With r2SCAN+rVV10, we obtain for monoclinic RbFe2Cl2F5 (P21/m) a modulus of elasticity in shear of 11 GPa and an elastic modulus (E) of 27 GPa. With r²SCAN, we obtain for stannite-type CZTSe a modulus of elasticity in shear of 27 GPa and an elastic modulus (E) of 70 GPa. Calculations on tetragonal Ti2Ta (I4/mmm) with GGA-PBE yield a modulus of elasticity in shear of 26 GPa and an elastic modulus (E) of 73 GPa. With r²SCAN, we obtain for monoclinic CrAu2 (C2/m) a modulus of elasticity in shear of 39 GPa and an elastic modulus (E) of 106 GPa. With r²SCAN, we obtain for ZrNi2P2 (I4/mmm) a modulus of elasticity in shear of 64.9 GPa and an elastic modulus (E) of 175 GPa. With GGA-PBE, we obtain for rhombohedral ordered LiI0.5Br0.5 (R3) a modulus of elasticity in shear of 2.6 GPa and an elastic modulus (E) of 7 GPa. With r²SCAN, we obtain for hexagonal Mg2AlB2 (P-6m2) a modulus of elasticity in shear of 53 GPa and an elastic modulus (E) of 132 GPa. Calculations on cubic Ag3Al (Pm-3m) with r²SCAN yield a modulus of elasticity in shear of 24 GPa and an elastic modulus (E) of 67 GPa. Calculations on tetragonal Ac2ThO4I2 (I4/mmm) with r2SCAN+rVV10 yield a modulus of elasticity in shear of 30 GPa and an elastic modulus (E) of 74 GPa. With r²SCAN, we obtain for tetragonal OsReO6 (P4/mmm) a modulus of elasticity in shear of 133.7 GPa and an elastic modulus (E) of 342 GPa. Calculations on GdB2 (Fd-3m) with r²SCAN yield a modulus of elasticity in shear of 95 GPa and an elastic modulus (E) of 232 GPa. With r2SCAN+rVV10, we obtain for tetragonal Ag2HgSnS4 (I-42m) a modulus of elasticity in shear of 12.5 GPa and an elastic modulus (E) of 35 GPa. When Ti2Mo2AlC3 (P63/mmc) is measured, the Young's modulus is 374.15 GPa (ceramic, 99% dense). With GGA-PBE, we obtain for Ti2Mo2AlC3 MAX phase a modulus of elasticity in shear of 150 GPa and an elastic modulus (E) of 369 GPa. Calculations on hexagonal GdTh2B6C3 (P6/mmm) with r²SCAN yield a modulus of elasticity in shear of 132 GPa and an elastic modulus (E) of 318 GPa. Calculations on CoNi2Be5 (P4/mmm) with r²SCAN yield a modulus of elasticity in shear of 131 GPa and an elastic modulus (E) of 316 GPa. With r²SCAN, we obtain for tetragonal GdScGe (I4/mmm) a modulus of elasticity in shear of 51.4 GPa and an elastic modulus (E) of 125 GPa. In experiments on MoSi2 (I4/mmm), the shear modulus is 166.5 GPa (tetragonal, sample density 6.041 g/cm3, about 97% dense) and the Young's modulus is 420 GPa. Calculations on α-molybdenum disilicide (I4/mmm) with GGA-PBE yield a modulus of elasticity in shear of 180.2 GPa and an elastic modulus (E) of 418 GPa. Calculations on Ag2HgO2 (C2/m) with r2SCAN+rVV10 yield a modulus of elasticity in shear of 7 GPa and an elastic modulus (E) of 21 GPa. Calculations on cubic Li2SrPb (Fm-3m) with r2SCAN+rVV10 yield a modulus of elasticity in shear of 22 GPa and an elastic modulus (E) of 53.3 GPa. With r2SCAN+rVV10, we obtain for monoclinic HgB2O3F2 (Cm) a modulus of elasticity in shear of 37 GPa and an elastic modulus (E) of 91 GPa. With r²SCAN, we obtain for GdPdPb (P-62m) a modulus of elasticity in shear of 33 GPa and an elastic modulus (E) of 89 GPa. With r2SCAN+rVV10, we obtain for monoclinic Rb2HgS2 (C2/m) a modulus of elasticity in shear of 5 GPa and an elastic modulus (E) of 15 GPa. Calculations on Ba2MgMoO6 (Fm-3m) with r2SCAN+U yield a modulus of elasticity in shear of 82 GPa and an elastic modulus (E) of 204 GPa. Calculations on ScF3 (Pnma) with r²SCAN yield a modulus of elasticity in shear of 56 GPa and an elastic modulus (E) of 140 GPa. Calculations on LiHfOsSb (F-43m) with r²SCAN yield a modulus of elasticity in shear of 82 GPa and an elastic modulus (E) of 210 GPa. Calculations on tetragonal Mg2Ni2In (P4/mbm) with r²SCAN yield a modulus of elasticity in shear of 30 GPa and an elastic modulus (E) of 81 GPa. With r²SCAN, we obtain for hexagonal Ta2CP (P63/mmc) a modulus of elasticity in shear of 154 GPa and an elastic modulus (E) of 383 GPa. With r²SCAN, we obtain for orthorhombic Cr3B4 (Immm) (without spin polarization) a modulus of elasticity in shear of 229 GPa and an elastic modulus (E) of 554 GPa. With r2SCAN+rVV10, we obtain for triclinic Li2Si5B50O18 (P1) a modulus of elasticity in shear of 92 GPa and an elastic modulus (E) of 221 GPa. With r²SCAN, we obtain for lambda-lanthanum borate a modulus of elasticity in shear of 52 GPa and an elastic modulus (E) of 134 GPa. With r2SCAN+U, we obtain for orthorhombic Cu2CoO3 (Pmmn) a modulus of elasticity in shear of 49 GPa and an elastic modulus (E) of 129 GPa. With r²SCAN, we obtain for tetragonal ZrSiS (zirconium silicon sulfide) (P4/nmm) a modulus of elasticity in shear of 94 GPa and an elastic modulus (E) of 228 GPa.